monoclinic K3Ho2ErSe6 in C2/m, monoclinic / HSE (remark: 4f levels left out) / computed band gap: 2.73 eV
tetragonal Ni2Rh4IrPt in P4/mmm, tetragonal / r²SCAN / computed band gap: 0.00 eV
rhombohedral GaSnBiTe in R3m, rhombohedral / HSE / computed band gap: 0.16 eV
triclinic C10H9BrN4S in P-1, triclinic / HSE / computed band gap: 3.25 eV
orthorhombic LaCuSnSe3 in Cmcm, orthorhombic / HSE / computed band gap: 1.78 eV
hexagonal VSe in P6_3/mmc, hexagonal / GW (G0W0@r2SCAN) / computed band gap: 1.79 eV
tetragonal VCr3Ni12 in P4/mmm, tetragonal / r²SCAN / computed band gap: 0.00 eV
tetragonal Cs4KF5 in I4/m, tetragonal / r²SCAN / computed band gap: 6.19 eV
trigonal LiInVCl6 in P-31c, trigonal / HSE / computed band gap: 2.93 eV
K2AgZnCl5 in Cmc21 / HSE / computed band gap: 3.99 eV
CsCrGe2Br8 in P-3 / HSE / computed band gap: 2.29 eV
rhombohedral Ta3Mo2 in R-3m, rhombohedral / r²SCAN / computed band gap: 0.00 eV
tetragonal Co2CuGa3 in P4/mmm, tetragonal / r²SCAN / computed band gap: 0.00 eV
tetragonal ZnAu2O4 in I4_1/a, tetragonal / GW (G0W0@r2SCAN) / computed band gap: 2.77 eV
rhombohedral C18H48GeSi4 in R3, rhombohedral / HSE / computed band gap: 5.77 eV
monoclinic Cd2(SO4)(OH)2 in P2_1/c, monoclinic / r²SCAN / computed band gap: 3.49 eV